First-principles data

Calculations on hydroxylated tetragonal SrTiO3(001), SrO-ended, with 3.3 OH that bridge two Sr and 3.3 lattice OH per nm² with HSE06 ΔSCF on r2SCAN+rVV10 geometries (remark: its lab check passed, but had no case like this; the real surface's full reconstruction is left out; the surface is metastable, as it has a lower form; its calibration, in a metal, may not carry over) yield a vacuum-referenced Sr 3d5/2 XPS binding energy of the interior component at a depth of roughly 5 Å (calibrated to a single measured peak) of 136.19 eV and a vacuum-referenced Ti 2p3/2 XPS binding energy of the interior component at a depth of roughly 5 Å (calibrated to a single measured peak) of 460.65 eV.